Computed values

1. fergusonite GdNbO<sub>4</sub>, (010) surface plane, thickness t = 5.5 Å: HISS electron affinity 2.41 eV
2. AgAu<sub>2</sub>CaZn<sub>2</sub> (space group P-3m1), (11-20) surface plane, thickness t = 8.9 Å: SG4 (remark: doubtful) density of states within about 0.2 eV of the Fermi level 0.426 states/eV per atom